Simulation summary

compound	space group	theory	plasma frequency [eV]	rms Fermi velocity [×10⁵ m/s]	resistivity times mean free path [×10⁻¹⁶ Ω m²]	lowest plasma frequency [eV]	highest plasma frequency [eV]	resistivity times mean free path along best axis [×10⁻¹⁶ Ω m²]
LaYScTe3	P21/m	r2SCAN+rVV10	1.83	2.98	48.2	1.32	2.20	32.5
In<sub>3</sub>Pt<sub>2</sub>Y	P6/mmm, hexagonal	DFT-r2SCAN	5.53	8.12	14.2	5.42	5.74	14.2
Ag<sub>3</sub>Ca<sub>2</sub>Ga<sub>2</sub>	C2/m, monoclinic	DFT-r2SCAN	4.09	5.79	19.0	2.61	5.47	11.5
Al<sub>2</sub>Ir<sub>2</sub>MgNiZr<sub>3</sub>	Amm2, orthorhombic	DFT-r2SCAN	3.44	3.65	17.2	2.10	5.02	8.80
Al<sub>5</sub>CaCu<sub>6</sub>	Fddd, orthorhombic	DFT-r2SCAN	3.89	6.23	21.8	3.22	4.47	17.1
Br<sub>5</sub>Cs<sub>2</sub>LiTl	Cmc2<sub>1</sub>, orthorhombic	r2SCAN+rVV10	1.62	6.38	120	0.13	2.79	40.6
Ni<sub>6</sub>VZn	P4/mmm, tetragonal	DFT-r2SCAN	2.63	2.22	19.7	2.21	2.82	18.0
Mg<sub>4</sub>Y<sub>5</sub>Zr	P4/mmm, tetragonal	DFT-r2SCAN	2.38	2.83	26.9	2.19	2.47	25.1
Ce2OsN3	Immm	DFT-r2SCAN	3.45	3.41	15.2	0.75	5.39	6.65
Au7Sn3	C2/m	DFT-r2SCAN	5.76	8.60	13.5	5.34	5.97	12.4
SiY<sub>2</sub>Zn<sub>16</sub>	R3m, rhombohedral	DFT-r2SCAN	4.27	7.08	20.4	3.98	4.78	18.0
Ag<sub>6</sub>F<sub>8</sub>Rh	R-3m, rhombohedral	DFT-r2SCAN	1.69	2.76	49.1	1.41	1.81	43.0